Calculated properties

compound	space group	case	functional	net magnetic moment [μB per atom]
ZnCo2Ge	Fm-3m	-	DFT-PBE	0.03
MnLiOS	R3m, #160	at a pressure of 8 GPa	DFT-PBEsol	0.52
V$_2$PbBaSe$_6$	P-6m2, #187	-	DFT-HSE06	0.20
antiperovskite ZnFe$_3$C	-	-	DFT-PBE	0.81